crystal; space group; theory; result
BaPdSn2; Cmcm, no. 63; r2SCAN meta-GGA; product of resistivity and electron mean free path along the least favourable axis 33.9 ×10⁻¹⁶ Ω m²
ordered Hf0.25Ti0.75As; P3m1, no. 156; r2SCAN meta-GGA; "real relative permittivity (n² − k²) at 633 nm 2.1; dielectric loss factor ε″ at 633 nm wavelength 16"
WCr2Pt8; Immm, no. 71; r2SCAN meta-GGA; "distance between the nearest chromium and platinum atoms 2.62 angstrom; distance between the nearest tungsten and platinum atoms 2.71 angstrom"
La4Cu2N; C2/m, no. 12; r2SCAN meta-GGA; "plasma energy 2.61 eV; root mean square (RMS) electron velocity on the Fermi surface 3.19 ×10⁵ m/s; ρλ 24.7 ×10⁻¹⁶ Ω m²; minimum plasma energy ħω_p 2.46 eV; Drude plasma energy (maximum over directions) 2.85 eV; ρλ product along the best axis 20.4 ×10⁻¹⁶ Ω m²"